First-principles data

## the gas-phase reaction MoO2Br2 + cyclo[OSiH2OSiH2OSiH2] → MoO2(OSiH2OSiH2OSiH2Br)Br, second reactant: a molecular model of a siloxane ring of three Si; surface modeled: silica
transition-state theory with Eckart tunneling on r2SCAN-D4//ωB97X-D3(BJ) results
remark: not checked against measurements
log₁₀ of the second-order rate constant (cm³ molecule⁻¹ s⁻¹) in the infinite-pressure limit at 100 °C: -28.1
log₁₀ of the second-order rate constant (cm³ molecule⁻¹ s⁻¹) in the infinite-pressure limit at 200 °C: -25.4
log₁₀ of the second-order rate constant (cm³ molecule⁻¹ s⁻¹) in the infinite-pressure limit at 300 °C: -23.5
log₁₀ of the second-order rate constant (cm³ molecule⁻¹ s⁻¹) in the infinite-pressure limit at 400 °C: -22.2

## Cl-covered Si(001)-2×1, reaction Si2H6(g) + Cl* → SiH3* + SiH3Cl(g) (exchange with a surface group; the two bonds swap partners) at a surface Ge atom next to Ge, 2.36 nm² cell
RPBE//r2SCAN+rVV10 results
remark: not checked against measurements
energy of adsorption before reaction, with negative values for bound states: 0.14 eV
E_rxn (separated products vs. separated reactants): -0.48 eV
reaction energy from separated reactants to adsorbed products, before desorption: 0.70 eV

## amorphous GaZnO_x (Ga/Zn = 1/1), O vacancy (charge +1; the missing O was bonded to 2 Ga and 1 Zn; nearest metals Ga at 1.7 Å, Ga at 2.9 Å, Zn at 3.0 Å, Ga at 3.0 Å and Ga at 3.7 Å)
HSE06 on r2SCAN geometries results
remark: not checked against measurements; a learned potential made the glass; this form is never the stable one in HSE06
overall ESR hyperfine broadening from In, Ga and H nuclei (standard deviation σ): 143.9 mT
standard deviation of the full EPR spectrum due to In, Ga and H hyperfine splittings excluding the largest-contributing nucleus: 3.3 mT
normalized participation ratio of the spin density (~160-atom cell): 0.017

## Al(CH3)Cp adsorbed on Al-terminated Al3Ti(110)
rev-vdW-DF2 results
minimum adsorbate–surface Al–Ti distance: 2.71 Å
shortest adsorbate-surface Al-Al bond length: 2.76 Å
minimum adsorbate–surface C–Al distance: 2.40 Å
d_max(Al-C) within the adsorbate: 2.52 Å
length of the longest C-C bond within the adsorbed species: 1.44 Å

## am-InGaZnO4, Ga atom (bonded to 5 O; 3.15 Å from the defect) at an O vacancy (charge +2; the missing O was bonded to 2 Ga and 1 Zn; nearest metals Zn at 1.6 Å, Ga at 2.3 Å, Ga at 2.3 Å, Ga at 2.6 Å and Ga at 3.2 Å)
r²SCAN results
remark: such values missed their lab check; a learned potential made the glass
⁷¹Ga NMR quadrupolar coupling parameter C_Q: -17.3 MHz
quadrupole asymmetry parameter η: 0.71

## o-ZrO2 (Pca2₁, polar), (011) film at -3% biaxial strain, single domain, axis 1 the long one and 3 along the polarization as counted from fluorite
r²SCAN results
remark: not checked against measurements
stiffness coefficient C44: 82 GPa
stiffness coefficient C55: 97 GPa
stiffness coefficient C66: 138 GPa

## monoclinic HfO2 (space group P21/c), Fe on Hf's site, charge -1, spin 5/2, about C1 symmetry, nucleus: Hf with 7 O at 2.02 to 2.26 Å, 3.81 Å from the atom with the most spin
HSE06 results
remark: hardly checked against measurements for such a metal; the isotropic part lacks core polarization
isotropic component of the ¹⁷⁷Hf hyperfine tensor: 4.52 MHz
axial hyperfine constant b of hafnium-177 with A∥ = a + 2b: 0.34 MHz

## aqueous-phase scission of the aluminum–oxygen bond in Al(OH)2(H2O)-OAl(OH)2(H2O) (a molecular model for Al2O3) by H2SO4, 3 further explicit waters, etchant at 1 mol/L, its parts already together, a path on which the metal first binds the new group
LC-ωPBE-D3(BJ)/SMD//B3LYP-D4 results
remark: this method missed its lab check; includes the metal's uptake of water; the metal may hold too few waters; forms with a further bridge, which can be much lower, were left out
Gibbs energy change ΔG for forming the prereaction complex from the separated reactants at 25 °C: -32.6 kJ/mol
Gibbs free energy change from the separated reactants to the bond-intact intermediate bearing a new non-water ligand on the metal center at 25 °C: -100.4 kJ/mol
Gibbs free energy of TS2 (Al–O bond cleavage with 2 H transfers) relative to the separated reactants at 25 °C: -34.9 kJ/mol
relative free energy of the product complex (PC) at 25 °C, with the sum of the isolated reactants set to zero: -52.2 kJ/mol

## silicon (space group Fd-3m, no. 227), ordered substitutional alloy with Sn occupying 1/32 of the Si sites, neutral Si31Sn cell of symmetry I-43m, in tension along [111], other stresses relaxed
PBEsol results
remark: not checked against measurements; earlier instabilities weren't tested
ideal tensile strength (first maximum of the true stress): 19.4 GPa
critical engineering strain εc at peak tensile stress: 17.5 %
relative change in theoretical tensile strength σth vs. the pure host: -3.9 %

## H interstitial in amorphous In-Ga-Zn-O (In:Ga:Zn = 4:1:1)
DD-PBE0 results
remark: a learned potential made the glass; leaves out levels buried in the valence band
std. dev. over sites of the occupied H KS level, charge -1: 0.12 eV

## Pd2Si (space group P-62m), N trapped at a vacancy of Si, the lowest of the inequivalent Si sites, N next to 1 Si and 3 Pd, host Si displaced off the lattice sites, including the vacancy's formation, N taken from N2 gas, removed Si referred to the pure element
r²SCAN results
remark: not checked against measurements; the whole cell distorts, so it may depend much on the cell's size
solution energy E_sol excluding zero-point energy: 3.65 eV
E_sol (with ZPE): 3.65 eV

## amorphous SiO2 surface bearing 4.1 OH groups per nm², reaction [C2H3O2]* + HfCpCl3 → Cl* + [C2H3O2]Hf(C5H5)Cl2 (HfCpCl3 = trichloro(cyclopentadienyl)hafnium) at a full inhibitor layer of acetic acid (bound by AcOH + OH* → C2H3O2* + H2O; 3.4 per nm²), 1.45 nm² cell
rev-vdW-DF2//r2SCAN+rVV10 results
remark: not checked against measurements; an unconfirmed saddle; one patch of a glass that a learned potential made; the slab has a lower form
transition-state level, with the zero of energy at the separated reactants: 0.33 eV
activation barrier relative to the adsorbed state: 1.11 eV

## OH-terminated a-MoO3 (4.1 OH/nm²) as a model for molybdenum native oxide, reaction O-[C3H9Si]* + Hf(NMe2)4 → O-Hf(NMe2)3* + [C3H9Si]NMe2 (Hf(NMe2)4 = tetrakis(dimethylamido)hafnium) at a full inhibitor layer of (dimethylamino)trimethylsilane (bound by SiMe3(NMe2) + H* → SiC3H9* + C2H7N; 2.7 per nm²), less one molecule per cell,, 1.46 nm² cell, gas at 10 Pa
transition-state theory on rev-vdW-DF2//r2SCAN+rVV10 results
remark: not checked against measurements; from a constrained structure, not a true saddle; its electronic state is in doubt; may be too low, as electrons probably enter the slab's coarsely sampled conduction band; one patch of a glass that a learned potential made; with estimated vibrations
log10(k/s⁻¹) from the adsorbed state at 250 °C: -15.0

## polar orthorhombic (Pca21) HfO2 with Zr on 25% of the cation sites, with the dopants filling adjacent cation planes in turn, normal to the polar phase's b axis, stress-free, Hf24Zr8O64 cell
PBEsol results
direction-averaged clamped-strain static permittivity: 23.2
long-axis (a) static dielectric constant, strain-clamped: 20.6
b-axis static k value at fixed strain: 25.7
static dielectric constant parallel to the polarization axis c at constant strain: 23.4

## ZrB2 (space group P6/mmm), slip by [0001] on (11-20), between atomic planes 1.58 Å apart
r²SCAN results
remark: not checked against measurements
unstable stacking fault energy γ_usf with in-plane relaxation also allowed: 3279 mJ/m²
u_max/u_slip on the γ-line, relaxed both normal to the plane and sideways: 0.39

## the gas-phase reaction SnH2(CO) → SnH2 + CO
PBE0-D3(BJ) results
remark: not checked against measurements
bond dissociation enthalpy, ΔH_298: 56.9 kJ/mol
reaction entropy ΔSr (298 K, 1 bar): 122 J/(mol K)

## amorphous mixed oxide of indium, gallium and zinc in the atomic proportions 3:2:1, Zn atom (neighbours O at 1.88, 1.95, 2.01 and 2.28 Å; nearest metal Ga at 2.87 Å; 2.53 Å from the defect) at an O vacancy (charge +2; the missing O was bonded to 2 In, 1 Ga and 1 Zn; nearest metals Zn at 2.5 Å, In at 2.8 Å, Ga at 2.8 Å, In at 3.3 Å and In at 3.5 Å)
HSE06 on r2SCAN geometries results
remark: such values missed their lab check; a learned potential made the glass; includes a lasting rearrangement of the glass
zinc-67 quadrupolar coupling C_Q: 36.3 MHz
quadrupole asymmetry parameter η: 0.52

## MoOCl2(ads) → MoOCl(ads) + Cl(ads) on the Mo(321) surface
rev-vdW-DF2 results
remark: this method puts whole depositions too far uphill
energy of reaction with all species adsorbed separately: -0.66 eV

## gas-phase reaction AlCl2(OMe) → AlCl(OMe) + Cl
a collision-limit estimate on r2SCAN-D4//PBE0-D3(BJ) results
remark: not checked against measurements
log10 of the upper limit to the high-pressure-limit rate constant (s⁻¹) at 200 °C: -36.1
log10 of the upper limit to the high-pressure-limit rate constant (s⁻¹) at 300 °C: -26.9
log10 of the upper limit to the high-pressure-limit rate constant (s⁻¹) at 400 °C: -20.4

## *SiCl3CH2CHCH2 → *SiCl2CH2CHCH2 + *Cl on NiSi2(111) (Si-terminated)
rev-vdW-DF2 results
remark: this method missed its lab check
ETS − EIS, with the adsorbed reactant as initial state: 0.96 eV
Ea,app (from the gas-phase reactant): -0.20 eV

## pristine Ru(0001), reaction [C2H3O2]* + Ru(C6H6)(chd) → [C2H3O2]Ru(C6H6)* + chd (Ru(C6H6)(chd) = (benzene)(1,3-cyclohexadiene)ruthenium) at a full inhibitor layer of acetic acid (bound by AcOH → C2H3O2* + ½ H2; 7.6 per nm²), less one molecule per cell,, 1.57 nm² cell
optB88-vdW//r2SCAN+rVV10 results
remark: not checked against measurements
reaction energy including product desorption, relative to the separated reactants: 2.41 eV

## coincidence interface of Pnma NiSi(010) with Ta-terminated WC-type TaN(0001), matched at 5:19 surface cells, rotated by 7.4°, TaN strained by 3.5% and -3%
r2SCAN+rVV10 results
remark: the same calculation in r2SCAN missed its lab check; an idealized interface; the partner is strained, as a thick film wouldn't be; a lower structure may exist
W_adh: 5.11 J m-2
work of separation along the original interface plane, each face keeping its interfacial atoms: 5.15 J m-2

## interstitial H at the coincidence interface of Si-terminated CoSi2(111) with two sheets of graphene, one solute atom per 1.10 nm², matched at 3:7 surface cells, rotated by 10.9°, graphene strained by 0.1% and 0.1%
r2SCAN+rVV10 results
remark: the same calculation in r2SCAN missed its lab check; an idealized interface, with no sites tried inside the graphene
Rice–Wang ΔW_sep per solute atom (solute on the graphene fracture surface, < 0 if embrittling): 2.01 eV
change in the work of separation per area (solute on the graphene fracture surface): 0.29 J/m²

## vapor-phase Co(CO)2(NO)(PH3) splitting into neutral Co(CO)2(PH3) and NO fragments
r2SCAN-D4//ωB97X-D3(BJ) results
remark: not checked against measurements
bond dissociation energy (BDE) at 0 K: 2.74 eV